Calculated properties

gas-phase reaction CH3CH(CH3)NCHCH3 → CH3CHCH3 + CH3CHN by r2SCAN+rVV10//PBE0-D3(BJ) (remark: not checked against measurements) → 298 K enthalpy of reaction 279.7 kJ/mol
aqueous-phase reaction of HF with SiH(SiH3)(OH)-SiH3 (Si cluster model) that breaks the Si-Si bond, 3 further explicit waters, etchant at 1 mol/L, associative path by ωB97M-V/SMD//B3LYP-D4 (remark: this method missed its lab check; in ωB97M-V/SMD it lies below a neighboring minimum, so is no barrier from that side) → ΔG‡(TS1) relative to separated reactants (Si–F formation + 2 H transfers, 25 °C) 57.1 kJ/mol
reaction of SiH2Cl2 with SiH4 to form SiH3SiHCl2 and H2 in the gas phase by transition-state theory with Eckart tunneling on PW6B95-D3(BJ)//ωB97X-D3(BJ) (remark: not checked against measurements) → log10 rate constant (cm3 molecule-1 s-1, 100 °C, high-P limit) -49.5, log10 rate constant (cm3 molecule-1 s-1, 200 °C, high-P limit) -41.8, log10 rate constant (cm3 molecule-1 s-1, 300 °C, high-P limit) -36.7, log10 rate constant (cm3 molecule-1 s-1, 400 °C, high-P limit) -33.1
amorphous HfO2 with 6.7 OH per nm², reaction O-H* + MoO2Cl2 → O-MoO2Cl* + HCl at a full inhibitor layer of ethanol (bound by EtOH + OH* → C2H5O* + H2O; 5.9 per nm²), 1.19 nm² cell by rev-vdW-DF2//r2SCAN+rVV10 (remark: not checked against measurements; a surface atom is drawn up, over an unknown barrier; one patch of a glass that a learned potential made; the separated products may be too high) → reaction energy to the fully separated products, referenced to the separated reactants 0.79 eV
am-In2O3, H atom (neighbours In at 1.86 Å (which has 5 O), In at 1.93 Å (5 O); nearest O at 2.47 and 2.51 Å) at an O vacancy holding one H (charge 0; as H on metal; the missing O was bonded to 3 In; nearest metals In at 1.6 Å, In at 2.1 Å, In at 2.4 Å, In at 3.1 Å and In at 3.8 Å) by DFT (r2SCAN) (remark: not checked against measurements; a learned potential made the glass; this form is never the stable one in HSE06) → one-third of the trace of the ¹H hyperfine tensor 12.6 MHz, ¹H HFCC (smallest-magnitude principal component) 11.6 MHz, ¹H hyperfine interaction along the principal axis of second-strongest coupling 11.9 MHz, strongest principal hyperfine coupling to the hydrogen-1 nucleus 14.2 MHz
removal of NH2 from gaseous Ta(NH2)2 to leave Ta(NH2) by PBE0-D3(BJ)//ωB97X-D3(BJ) (remark: not checked against measurements) → dissociation energy at 0 K 4.32 eV
bare tungsten(110), reaction MoCl5 → MoCl4* + Cl* at a full inhibitor layer of butylphosphonic acid (bound by BuPO3H2 → PC4H10O3* + ½ H2; 5.4 per nm²), 1.48 nm² cell by r2SCAN+rVV10 (remark: not checked against measurements; an unconfirmed saddle; the adsorbed precursor is ionized, so this holds only at about one per cell) → transition-state energy relative to the adsorbed state 1.06 eV
amorphous SiO2 surface bearing 4.1 OH groups per nm², reaction [CH3O3S]* + MoCl5 → Cl* + [CH3O3S]MoCl4 at a full inhibitor layer of methanesulfonic acid (bound by MeSO3H + OH* → CH3SO3* + H2O; 3.4 per nm²), 1.45 nm² cell, gas at 10 Pa by transition-state theory on rev-vdW-DF2//r2SCAN+rVV10 (remark: not checked against measurements; a structure isn't fully relaxed; from a constrained structure, not a true saddle; one patch of a glass that a learned potential made; the slab has a lower form; with estimated vibrations) → Arrhenius activation energy of the reaction from the adsorbed state at 400 °C 1.18 eV, decadic logarithm of the rate coefficient in s⁻¹ for reaction out of the adsorbed state at 400 °C 4.3, common logarithm of the rate coefficient for the reverse process (per second) at 400 °C 5.9, log10 of the fraction of impinging molecules that react at 400 °C -9.1
Ni–Pd pair (neutral atoms, isolated), lowest electronic state found, classical scattering by the repulsive part of the potential, by centre-of-mass energy by scalar-relativistic LDA (remark: not checked against measurements) → elastic momentum-transfer cross section Qm at 100 eV 3.91 Å², elastic momentum-transfer cross section Qm at 300 eV 2.50 Å², elastic momentum-transfer cross section Qm at 1000 eV 1.40 Å², elastic momentum-transfer cross section Qm at 3000 eV 0.767 Å²
one Ir atom on free-standing monolayer 1T-HfS2 with one S vacancy in the upper face by RPBE on r2SCAN+rVV10 geometries (remark: not checked against measurements) → penetration barrier from above, relative to the landing site 1.90 eV, ΔE‡ for upward passage through the sheet, relative to the landing site on the lower face 1.84 eV
gaseous GaOBr, name: bromooxogallium by r2SCAN-D4//ωB97X-D3(BJ) (remark: not checked against measurements) → ionization energy without geometry relaxation 10.11 eV, ionization energy (adiabatic) 9.90 eV, vertical electron affinity EA_v 0.90 eV, adiabatic electron affinity Eea 1.93 eV, E(neutral) − E(anion) at the anion's equilibrium geometry 3.00 eV
AlN [P6_3mc], wurtzite structure, in shear on (0001) along [2-1-10], other stresses relaxed by DFT (r2SCAN) → deformation energy (1.4% strain in shear) 0.8 meV atom⁻¹, deformation energy (3.5% strain in shear) 4.9 meV atom⁻¹, deformation energy (7% strain in shear) 19.4 meV atom⁻¹, deformation energy (10.5% strain in shear) 42.9 meV atom⁻¹, deformation energy (14% strain in shear) 74.4 meV atom⁻¹, deformation energy (17.5% strain in shear) 112.6 meV atom⁻¹
first transition state in the aqueous oxidation of the Ge-Ge bond of GeH(GeH3)(OH)-GeH3 (a cluster model of germanium) by peracetic acid, 3 further explicit waters, etchant at 1 mol/L, multistep oxidation; at this point: Ge-O forms and 2 H transfers by B3LYP-D4/C-PCM → Ge–Ge distance to the leaving group 2.437 Å, imaginary frequency magnitude 87 cm-1, Ge···O distance for the bond being formed 2.360 Å, angle of the bond being formed to the leaving-group bond 89 deg
amorphous indium-zinc oxide (1:2 In:Zn), O atom (bonded to 4 Zn; to 2 In and 3 Zn without the defect; 3.83 Å from the defect) at an O vacancy (charge 0; the missing O was bonded to 4 In; nearest metals In at 1.7 Å, In at 1.8 Å, In at 2.5 Å, Zn at 2.9 Å and In at 2.9 Å) by DFT (r2SCAN) (remark: such values missed their lab check; a learned potential made the glass; includes a lasting rearrangement of the glass) → electric quadrupole coupling constant C_Q of the O-17 nucleus 2.23 MHz, quadrupole asymmetry parameter η 0.75
nitrogen vacancy near the interface of (1-100)-oriented GaN with SiO2, 1.8 Å into the GaN from interface 2, at a site bonded to 4 Ga, Fermi level at the VBM of GaN, against N2 molecules by DFT (r2SCAN) (remark: one site in one model; the defect moves or rebonds away from this site; not checked against measurements) → E^f (q = +1) -0.01 eV
gaseous BH2(SiH3), name: (silyl)borane by ωB97M-V without VV10//ωB97X-D3(BJ) (remark: not checked against measurements) → rotationally averaged electronic polarisability in the static limit 6.86 Å³